First-principles data

amorphous multicomponent oxide with In, Ga and Zn cations in a mole ratio of 1:4:1, Ga atom (bonded to 4 O; to 5 O without the defect; 3.75 Å from the defect) at an O vacancy (charge 0; the missing O was bonded to 2 Ga and 1 Zn; nearest metals Ga at 1.5 Å, Ga at 1.6 Å, Zn at 2.7 Å, Ga at 3.0 Å and Ga at 3.5 Å); HSE06 on r2SCAN geometries (remark: such values missed their lab check; a learned potential made the glass); C_Q(⁷¹Ga): 21.3 MHz
underdense amorphous InGaZnO4 of density 5.53 g/cm³, Ga atom (bonded to 4 O; 3.93 Å from the defect) at two interstitial H from a split H2 (charge 0; as one H on metal and a hydroxyl; the metals nearest to either H are Zn at 1.7 Å, Zn at 1.7 Å, Zn at 2.3 Å, Ga at 2.4 Å and Ga at 2.6 Å); r2SCAN (remark: such values missed their lab check; a learned potential made the glass); C_Q(⁷¹Ga): 19.3 MHz; quadrupolar asymmetry: 0.69
amorphous In-Ga oxide (In:Ga = 1:5), Ga atom (bonded to 4 O at 1.83 to 1.86 Å) (the 2nd highest in coupling of 3 such), defect-free, quenched sample 3; HSE06 on r2SCAN geometries (remark: such values missed their lab check; a learned potential made the glass); C_Q(⁷¹Ga): 13.9 MHz
amorphous In-Ga oxide (In:Ga = 2:1), Ga atom (neighbours O at 1.83, 1.90 and 1.92 Å; H at 1.59 Å; nearest metal In at 3.18 Å; 1.59 Å from the defect) at an O vacancy holding two H (charge +2; as one H on metal and a hydroxyl; the missing O was bonded to 1 In and 2 Ga; nearest metals Ga at 2.0 Å, Ga at 2.1 Å, In at 2.4 Å, In at 3.0 Å and Ga at 3.7 Å); LAK on r2SCAN geometries (remark: such values missed their lab check; a learned potential made the glass; the sign means little, as η is near 1); C_Q(⁷¹Ga): -20.5 MHz; quadrupolar asymmetry: 0.99
amorphous GaZnO_x (Ga/Zn = 5/1), Ga atom (bonded to 5 O; 3.88 Å from the defect) at interstitial H (charge -1; as H on metal; nearest metals Ga at 1.6 Å, Ga at 1.6 Å, Ga at 2.9 Å, Ga at 3.0 Å and Ga at 3.3 Å); HSE06 on r2SCAN geometries (remark: such values missed their lab check; a learned potential made the glass; usually not the lowest form at this charge); C_Q(⁷¹Ga): -15.9 MHz
amorphous Ga-Zn oxide (Ga:Zn = 2:1), Ga atom (bonded to 4 O; 3.76 Å from the defect) at an O vacancy holding one H (charge -1; as H on metal; the missing O was bonded to 2 Ga and 1 Zn; nearest metals Ga at 1.4 Å, Zn at 1.8 Å, Ga at 2.2 Å, Ga at 3.1 Å and Ga at 3.2 Å); r2SCAN (remark: such values missed their lab check; a learned potential made the glass; metals trap two of the electrons); C_Q(⁷¹Ga): -24.2 MHz; quadrupolar asymmetry: 0.78
amorphous InGaO_x (In/Ga = 1/2), Ga atom (bonded to 4 O; 3.70 Å from the defect) at an O vacancy (charge 0; the missing O was bonded to 3 Ga; nearest metals Ga at 1.4 Å, Ga at 1.6 Å, Ga at 2.3 Å, In at 3.2 Å and In at 3.7 Å); r2SCAN (remark: such values missed their lab check; a learned potential made the glass; includes a lasting rearrangement of the glass); C_Q(⁷¹Ga): -16.2 MHz; quadrupolar asymmetry: 0.49
amorphous In-Ga-Zn oxide (In:Ga:Zn = 2:3:1), Ga atom (bonded to 4 O; to 5 O without the defect; 2.66 Å from the defect) at an O vacancy holding two H (charge +2; as one H on metal and a hydroxyl; the missing O was bonded to 2 In and 2 Ga; nearest metals Ga at 1.9 Å, Ga at 2.4 Å, In at 2.5 Å, In at 3.0 Å and In at 3.4 Å); r2SCAN (remark: such values missed their lab check; a learned potential made the glass); C_Q(⁷¹Ga): -12.7 MHz; quadrupolar asymmetry: 0.68
amorphous GaZnO_x (Ga/Zn = 1/1), Ga atom (bonded to 4 O; to 5 O without the defect; 2.02 Å from the defect) at an O vacancy (charge +2; the missing O was bonded to 2 Ga and 2 Zn; nearest metals Ga at 1.8 Å, Ga at 2.0 Å, Zn at 2.1 Å, Zn at 2.6 Å and Zn at 3.4 Å); r2SCAN (remark: such values missed their lab check; a learned potential made the glass); C_Q(⁷¹Ga): -13.1 MHz; quadrupolar asymmetry: 0.26
amorphous-phase Ga2O3, Ga atom (bonded to 4 O; 3.89 Å from the defect) at an O vacancy holding one H (charge +1; as H on metal; the missing O was bonded to 3 Ga; nearest metals Ga at 1.9 Å, Ga at 2.2 Å, Ga at 2.6 Å, Ga at 2.7 Å and Ga at 2.9 Å); LAK on r2SCAN geometries (remark: such values missed their lab check; a learned potential made the glass); C_Q(⁷¹Ga): 21.0 MHz
amorphous GaZnO_x (Ga/Zn = 1/2), Ga atom (bonded to 6 O at 1.90 to 2.30 Å), non-defective cell, melt-quench realization 5; r2SCAN (remark: such values missed their lab check; a learned potential made the glass); C_Q(⁷¹Ga): -16.8 MHz; quadrupolar asymmetry: 0.35
amorphous In-Ga-Zn oxide (In:Ga:Zn = 1:2:1), Ga atom (bonded to 4 O at 1.82 to 1.92 Å) (the higher in coupling of 2 such), defect-free, quenched sample 6; HSE06 on r2SCAN geometries (remark: such values missed their lab check; a learned potential made the glass); C_Q(⁷¹Ga): 25.4 MHz
amorphous In-Ga-Zn oxide (In:Ga:Zn = 3:2:1), Ga atom (bonded to 4 O at 1.84 to 1.93 Å), defect-free, quenched sample 8; r2SCAN (remark: such values missed their lab check; a learned potential made the glass); C_Q(⁷¹Ga): 8.1 MHz; quadrupolar asymmetry: 0.14